We ran ωB97X-D3(BJ) on gaseous Ti(SiMe3)Cl3⁺ (doublet, rearranged, cation of: trichloro(trimethylsilyl)titanium) and found that its Ti–Si distance is 3.155 Å and its minimum Ti-Cl distance is 2.163 Å.